Q: What does DD-r2SCANH give for KNa$_{2}$O$_{4}$V (space group #121) (at 2.5 gigapascals)?
A: The theoretical band gap is 7.67 eV.

Q: What does HSE give for Al$_{4}$As$_{5}$B (space group #160)?
A: The theoretical band gap is 1.04 eV.